First-principles data

formula & system & functional & remark & relative stacking energy (AbC AcB set to zero) [meV per unit cell] & van der Waals gap (distance between facing atomic planes) [Å] \\
\hline
a bilayer of BiTeCl (Cl-Bi-Te from the bottom) on BiTeCl (Te-Bi-Cl from the bottom) midway between AbC AcB and AbC BaC stacking & sites lettered from the bottom, anions in capitals & DFT-LDA & not checked against measurements & 24.08 & 2.743 \\